First-principles data

- Ge at the Σ13 (31-40)[0001] symmetric tilt grain boundary in hcp Ru, substituting for Ru 0.9 Å from the boundary plane, one solute atom per 0.83 nm²: DFT-r2SCAN (remark: this method missed its lab check) segregation energy ΔE_seg from a bulk Ru substitutional site (negative if bound) -0.59 eV
- Zr at the coincidence interface of Ru(0001) with N-terminated TiN(111), one solute atom per 1.01 nm², matched at 16:13 surface cells, rotated by 13.9°, TiN strained by 0.3% and 0.3%: DFT-PBEsol (remark: not checked against measurements; an idealized interface, with no sites tried inside the TiN) solute segregation energy to the lowest-energy site from a substitutional site in bulk Ru (negative if bound) -2.87 eV
- S-segregated Ru(0001)/3C-SiC(111) coincidence interface, Si-terminated, one solute atom per 0.76 nm², matched at 4:3 surface cells, rotated by 30°, SiC strained by 1.4% and 1.4%: DFT-r2SCAN (remark: not checked against measurements; an idealized interface, with no sites tried inside the SiC) solute segregation energy to the lowest-energy site from a substitutional site in bulk Ru (negative if bound) -1.30 eV
- Cl at the coincidence interface of Ru(0001) with bcc Ta(110), one solute atom per 0.76 nm², matched at 6:5 surface cells, rotated by 19.5°, Ta strained by 0.2% and -1.8%: DFT-PBEsol (remark: not checked against measurements; an idealized interface, with no sites tried inside the Ta) solute segregation energy to the lowest-energy site from a substitutional site in bulk Ru (negative if bound) -1.56 eV
- interfacial Nb at coincident Ru(0001)/TaN(0001) (WC type, Ta-terminated), substituting on the most compressed Ru site, one solute atom per 1.01 nm², matched at 16:13 surface cells, rotated by 13.9°, TaN strained by 2.2% and 2.2%: DFT-r2SCAN (remark: not checked against measurements; an idealized interface, with no sites tried inside the TaN) segregation energy ΔE_seg from a bulk Ru substitutional site (negative if bound) 0.16 eV
- Re at the coincidence-site interface formed by Ru(0001) and low (α) quartz SiO2(0001) with O termination, substituting on the most open Ru site, one solute atom per 0.82 nm², matched at 13:4 surface cells, rotated by 13.9°, SiO2 strained by -0.9% and -0.9%: DFT-r2SCAN (remark: not checked against measurements; an idealized interface, with no sites tried inside the SiO2) segregation energy ΔE_seg from a bulk Ru substitutional site (negative if bound) 0.46 eV
- Mo at the coincidence-site interface formed by Ru(0001) and wurtzite-type AlN(000-1) with N termination, substituting for Ru 1.0 Å from the interface plane, one solute atom per 0.76 nm², matched at 4:3 surface cells, rotated by 30°, AlN strained by 0.5% and 0.5%: DFT-r2SCAN (remark: not checked against measurements; an idealized interface, with no sites tried inside the AlN) segregation energy ΔE_seg from a bulk Ru substitutional site (negative if bound) -0.16 eV